DFT results

Calculations on Ga substituting for Al (11-fold site) in δ-Al3Ni2 (P-3m1) (1 in 18) with r2SCAN+rVV10 (remark: doubtful: it includes the strain energy of another functional's geometry) yield a substitution energy of 0.29 eV.

With LDA, we obtain for orthorhombic CoPd (100) (Pmmn) (5.3 Å thick film) a density of states within about 0.2 eV of the Fermi level of 1.065 states/eV per atom, a spin polarisation near the Fermi level of -71.96 % and a largest spin moment on one atom of 2.038 μB.

Calculations on rhombohedral NiFe (10-10) (R-3m) (5.0 Å thick film) with MACE-MPA-0 (machine-learned potential) yield a surface energy of 2.23 J/m2.

Calculations on a selenium-for-arsenic substitution in wurtzite aluminum arsenide (P63mc) (1/18 substitution) with AM05 (remark: doubtful: it includes the strain energy of another functional's geometry) yield a substitution energy of 0.44 eV.